Simulation summary

PBEsol+D4 gives CdZnO2 (110) (space group #123) (4.6 Å film) a work function φ of 4.7 eV.

DFT-LDA gives Ni3Pt (001) (space group #15) (3.7 Å film) a work function φ of 5.3 eV.

r²SCAN+D3(BJ) predicts that antifluorite Be2B (111) (space group #225) (15.8 Å film) has a work function φ of 4.1 eV.

r²SCAN+rVV10 predicts that the (10-10) surface of MoAl5 (space group P6322) (12.8 Å film) has a work function φ of 4.2 eV.

GGA-PBE predicts that an atomically thin sheet of SbNbS4 (space group #10) (1 layer) (remark: doubtful) has a work function φ of 5.7 eV.

revPBE+D3(BJ) gives an atomically thin sheet of ZnSnSe2 (space group #160) (3 layers) (remark: doubtful) a work function φ of 3.8 eV.

r²SCAN gives Al3Cu2Ir (100) (space group #65) (6.3 Å film) a work function φ of 4.7 eV.

DFT-LDA gives a sheet of ZrTe5 (space group Cmcm) (1 layer) (remark: doubtful) a work function φ of 4.7 eV.